r2SCAN run on Al4ZnAs4Te [#36] finished: ρ = 4.17 g/cc, formation energy with respect to competing phases = 32 meV per atom, atomisation energy per atom = 3.54 eV per atom
RPBE run on (100) Bi2NiSrBa4 surface [#55] (remark: on (100), next to Ba and Ni) finished: RPBE activation energy for N2 dissociation from the gas phase = 0.86 eV, DFT-RPBE N2 dissociation barrier relative to the adsorbed molecule = 1.60 eV, ETS for N2 dissociation in RPBE = 0.86 eV, dissociative chemisorption energy of N2 with fragments on neighbouring sites at the RPBE level = -1.62 eV
PET-OMat, by classical dynamics at 300 K run on GdHf16V(CN2)9N18 [P3], temperature: 1600 finished: linear expansion coefficient α at 300 K from uMLIP molecular dynamics = 8.6 ×10⁻⁶ K⁻¹
r2SCAN+rVV10 run on L10 PdAg [P4/mmm] finished: magnetic moment = 0.00 μ_B/atom
HSE06 run on Li2Mg3F8 [P43212] finished: computed Eg^dir = 8.86 eV
HSE06 run on V5CrF24 [#2] finished: computed electronic band gap = 2.80 eV
r2SCAN+rVV10 run on Bi3AuPd [#11] finished: bulk modulus K = 64 GPa
HSE06 run on InAl3Sb4 [Pmn21] finished: computed Eg^dir = 1.41 eV, bandgap calculated with spin–orbit coupling (SOC) = 1.18 eV
r2SCAN+rVV10 run on RbSnGeSiP3 [C2/m] finished: ρ = 3.65 g/cc, formation energy with respect to competing phases = 34 meV per atom, atomisation energy per atom = 3.69 eV per atom
r2SCAN run on (311) Ga3Ir2Rh2Mn surface [#216] finished: γ_surf = 2.18 J/m²
r2SCAN+rVV10 run on (001) SnKCl3 surface [#62] finished: γ_surf = 0.17 J/m²
QSGW run on GaCl3 [#14] finished: smallest direct gap from quasiparticle self-consistent GW = 8.15 eV
r2SCAN run on Tl2Sc9B16 [#187] finished: mean surface energy of the equilibrium morphology = 0.90 J/m², Wulff area fraction of the main facet family = 74 %, flatness of the Wulff construction = 5.99, elongation of the Wulff shape = 1, 5 nm particle formation energy = -0.665 eV per atom
r2SCAN run on corundum-type Ti2O3 finished: mean surface energy of the equilibrium morphology = 1.37 J/m², Wulff area fraction of the main facet family = 62 %, flatness of the Wulff construction = 1, elongation of the Wulff shape = 1.17, sphericity Ψ of the equilibrium particle shape = 0.91, 5 nm particle formation energy = -3.048 eV per atom
r2SCAN run on AlCo3Zr2 [#212] finished: heat of formation = -0.33 eV per atom
G0W0@r2SCAN run on OsRuSi4 [#64], start: r²SCAN finished: lowest direct Eg^QP (G0W0 from r2SCAN) = 1.19 eV, offset of the smallest direct gap above the band gap in G0W0 starting from r2SCAN = 0.05 eV